Calculated properties

At the SevenNet-0 (machine-learned potential) level, a Ga_{Sn} center in Se4SnTi (P3m1, No. 156) (substituted fraction x = 1/4) (remark: doubtful: it includes the strain energy of another functional's geometry) shows a substitution energy E_sub of -0.06 eV.